Simulation summary

| Formula | Space group | Functional | Average Drude plasma frequency [eV] |
|---|---|---|---|
| CuZnGa₄ | Pmma | r2SCAN, from the Fermi surface | 7.33 |
| Ba₃As₄O₁₂ | Im3̄m | r2SCAN, from the Fermi surface | 3.62 |
| LaZrPt | P4/nmm | r2SCAN+D4, from the Fermi surface | 4.19 |
| InO | Pm3̄m | r2SCAN, from the Fermi surface | 5.99 |
| rhombohedral MoB₂ | - | r2SCAN+rVV10, from the Fermi surface | 6.30 |
| Mo₂S₃ | P2₁/m | r2SCAN, from the Fermi surface | 2.84 |
| NbMo₇ | Fm3̄m | r2SCAN, from the Fermi surface | 6.87 |
| Y₂BiSe | R3̄m | r2SCAN+rVV10, from the Fermi surface | 3.93 |